When Nb4TaC4N in Amm2, orthorhombic is calculated with r2SCAN meta-GGA (remark: doubtful: it includes the strain energy of another functional's geometry), the energy of mixing from Nb4TaN5 and Nb4TaC5 in the Amm2 structure is -9.605 meV/atom.